## Nb2HfCN2 (P-3m1, no. 164), (10-10) surface, 5.5 Å film
vdW-DF-C09 results
remark: doubtful: it includes the strain energy of another functional's geometry
surface energy: 3.04 J/m2

## K4BrCl3 (Im-3m, no. 229)
GGA-PBE results
hole mass (harmonic mean over directions): 1.305 m_e
energy of mixing from KCl and KBr in the Pm-3m structure: 6.737 meV/atom
shear modulus (Hill average): 9.22 GPa
Young's modulus (Hill average): 23.76 GPa
highest zone-centre vibration of the computed cell: 129.7 cm⁻¹
Poisson's ratio (Hill average): 0.289